Computed values

revPBE predicts that a freestanding sheet of Tl4H3F has a formation energy of -0.14 eV per atom.
HSE06@PBE predicts that a neutral Al vacancy (site 1 of 6) in Al6N5P (Cm) (36-atom cell) has a calculated gap between filled and empty levels of 1.362 eV, a net spin moment of the cell of 1 μB and a largest spin moment on one atom of 0.217 μB.
DFT (PBE) predicts that ordered Hf0.5Ti0.5Si2 (010) (#38) (film 3.6 angstroms in thickness) has a surface energy of 1.95 J/m².
DFT (PBEsol) gives hexagonal La2O3 (001) (#164) (film 18.1 angstroms in thickness) a mean distance to the nearest neighbour of 2.416 Å, a distance between the film's outermost nuclei of 16.26 Å and a shortest distance between two atoms of 2.336 Å.
DFT (PBEsol) gives the (110) surface of NbP (I41md) (7.0 Å film) a surface energy of 2.51 J/m².
DFT (PBEsol) gives MoCrSiGe (001) (#4) (film 14.5 angstroms in thickness) a calculated band gap of 0.00 eV.
HSE06@PBE predicts that rhombohedral LiNbO3 (11-20) (#161) (film 7.8 angstroms in thickness) has an electron affinity of 3.44 eV. Experimentally, LiNbO3 (R3c) has an electron affinity of 1.5 eV.
PET-OMAD-S+D3(BJ) (machine-learned potential) predicts that Cd5HgS3Se3 (#6) has a bulk modulus of 60 GPa.
DFT (PBEsol) predicts that rutile VO2 (100) (#136) (film 4.5 angstroms in thickness) has a surface energy of 0.83 J/m².
GFN1-xTB (tight binding) gives a substitutional phosphorus impurity at the silicon site (P_Si) (site 1 of 5) in Ge7Si5 (#8) (x_P = 20%) a calculated gap between filled and empty levels of 0.000 eV.
SevenNet-l3i5 (machine-learned potential) gives ordered Hf0.5Zr0.5C (#123) a volume of 12.9 Å³ per atom.
WC predicts that MgCdSSe (11-20) (#160) (film 6.2 angstroms in thickness) has an ionization potential of 5.99 eV.
r2SCAN meta-GGA predicts that a neutral In-on-Sb antisite in In4Sb3P (P-43m) (32-atom cell) has a calculated gap between filled and empty levels of 0.000 eV.
revPBE+D3(BJ) gives Si2CGe (11-20) (#160) (film 8.3 angstroms in thickness) a calculated band gap of 0.00 eV.
vdW-DF2 gives IrPtGeSi (#31) a density of states within about 0.2 eV of the Fermi level of 0.150 states/eV per atom.
PBE+D3(BJ) predicts that a freestanding sheet of PtSSe (#11) (1 layer thick) has a cleavage energy of 0.60 J/m².